{"formula": "cadmium gallium aluminum nitride CdGa32Al3N36", "sg": "P3, #143", "case": "neutral N vacancy (V_N)", "xc": "r2SCAN", "vacancy-induced Δμ_tot [μB]": 0.63}
{"formula": "Al3BC", "sg": "P63cm, #185", "case": "(0001) slab", "xc": "r2SCAN", "remark": "may be polar", "specific surface energy [J/m²]": 1.8}
{"formula": "magnesium beryllium phosphide MgBe2P2", "sg": "P-3m1, #164", "xc": "r²SCAN+rVV10", "incompressibility [GPa]": 95}
{"formula": "Hf2Lu4C4O", "sg": "P-3m1, #164", "xc": "r2SCAN", "V/N [Å3/atom]": 15}